Calculated properties

With HSE06+D3(BJ), we obtain for Nb substituting for Ta in Zr3TaS8 (space group R-3m) (1 in 4) a substitution energy E_sub of 0.2 eV.

With DFT-HSE06, we obtain for PtS (platinum(II) sulfide) (space group P42/m, #84) a lattice constant a of 6.431 Å and a c-axis lattice parameter of 6.597 Å.